Co solute at the Σ9 (221)[1-10] STGB in fcc Cu, substitutional solute on the Cu site, 5.21 atoms nm⁻² by PBEsol + Landauer transport (remark: the same calculation in r2SCAN missed its lab check on pure metals' clean boundaries; the solute hardly binds there; the solute's site lies off the boundary plane; what a magnetic solute adds depends strongly on the functional) => increase in resistance-area product over the clean boundary 0.264 fΩ m², specific resistance 0.509 fΩ m², average probability of electron reflection 36.7 %, Landauer G/A 0.7213 ×10¹⁵ S/m²
NiAl (CsCl structure) Σ3 (111)[1-10] STGB containing interstitial H, areal solute density 7.04 atoms/nm² by r2SCAN + Landauer transport (remark: this method missed its lab check on pure metals' clean boundaries; may not be converged) => increase in resistance-area product over the clean boundary 0.082 fΩ m², specific resistance 0.782 fΩ m², average probability of electron reflection 45.8 %, Landauer G/A 0.5856 ×10¹⁵ S/m²
B at the Σ5 (310)[001] symmetric tilt grain boundary in fcc Ir, interstitial solute, areal density 4.28 nm⁻² by PBEsol + Landauer transport (remark: the same calculation in r2SCAN missed its lab check on pure metals' clean boundaries; may not be converged) => increase in resistance-area product over the clean boundary -0.032 fΩ m², specific resistance 0.752 fΩ m², average probability of electron reflection 60.7 %, Landauer G/A 0.8078 ×10¹⁵ S/m²
Cu-decorated Σ19 (116)/[1-10] STGB in BCC Mo, substitutional solute on the Mo site, 3.27 atoms nm⁻² by r2SCAN + Landauer transport (remark: this method missed its lab check on pure metals' clean boundaries; may not be converged) => increase in resistance-area product over the clean boundary -0.112 fΩ m², specific resistance 0.739 fΩ m², average probability of electron reflection 47.8 %, Landauer G/A 0.6462 ×10¹⁵ S/m²
Co at the symmetric tilt GB in hcp Ru with boundary plane (10-11) and tilt axis [1-210], substitutional solute on the Ru site, 2.53 atoms nm⁻² by LDA + Landauer transport (remark: the same calculation in r2SCAN missed its lab check on pure metals' clean boundaries; what a magnetic solute adds depends strongly on the functional; the functionals differ on the solute's moment; may not be converged; its magnetic state is unsure) => increase in resistance-area product over the clean boundary 0.035 fΩ m², specific resistance 0.318 fΩ m², average probability of electron reflection 34.0 %, Landauer G/A 1.071 ×10¹⁵ S/m²
Cl substituting for Ru at the Σ3 (111)[1-10] symmetric tilt grain boundary in CsCl-type RuAl, 6.49 solute atoms per nm² by LAK + Landauer transport (remark: the same calculation in r2SCAN missed its lab check on pure metals' clean boundaries; the solute changed the boundary's structure; may not be converged) => increase in resistance-area product over the clean boundary 2.56 fΩ m², specific resistance 4.08 fΩ m², average probability of electron reflection 85.0 %, Landauer G/A 0.2081 ×10¹⁵ S/m²
H at the Σ11 (113)[1-10] symmetric tilt grain boundary in fcc Rh, interstitial, 2.78 solute atoms per nm² by r2SCAN + Landauer transport (remark: this method missed its lab check on pure metals' clean boundaries) => increase in resistance-area product over the clean boundary 0.008 fΩ m², specific resistance 0.203 fΩ m², average probability of electron reflection 32.4 %, Landauer G/A 1.597 ×10¹⁵ S/m²